Q: What does B3LYP-D3(BJ) give for HF assisted by trifluoroacetic acid at T = 120 °C and P = 3000 Pa (remark: the pressure is the additive's, beside 1,000 Pa of HF)?
A: The helper's saddle-point energy on nitride is -0.45 eV and the transition state energy on oxide with the additive is 0.26 eV.

Task: estimate the PBE-D3 result for HF with O=C(O)C(F)F, 220 °C, 10000 Pa (remark: the pressure is the additive's, beside 1,000 Pa of HF).
Answer: helper's saddle-point energy on nitride -0.59 eV, branching fraction of the additive-assisted channel in nitride etching 0.95, transition state energy on oxide with the additive 0.01 eV, log₁₀ of the nitride etch rate (ER) in nanometers per minute 0.64 and log₁₀ S (selectivity for nitride) 4.59

Q: What does B3LYP-D3(BJ) give for HF with O=C(O)C(F)Cl at 170 °C and 5000 Pa (remark: the pressure is the additive's, beside 1,000 Pa of HF)?
A: The helper's saddle-point energy on nitride is -0.42 eV and the transition state energy on oxide with the additive is 0.21 eV.

Task: estimate the PBE-D3 result for HF with CC(F)(F)C(=O)O, 250 °C, 10000 Pa (remark: the pressure is the additive's, beside 1,000 Pa of HF).
Answer: helper's saddle-point energy on nitride -0.55 eV, branching fraction of the additive-assisted channel in nitride etching 0.60, transition state energy on oxide with the additive 0.01 eV and log₁₀ S (selectivity for nitride) 3.31